When Zn4SnSiO8 (space group F-43m, No. 216) (+2.4% shear, axes [110] and [001]) is calculated with rigid-ion Morse (force field), the E_strain is 1.543 meV atom⁻¹ and the shearing stress (τ) is 1.971 GPa.